Task: estimate the HSE result for germanium on the molybdenum site in 2H-molybdenum ditelluride (P63/mmc).
Answer: minimum Ge–Te interatomic distance in charge state -2 2.67 Å and Δr(Ge) from the lattice site, q = -2 0.87 Å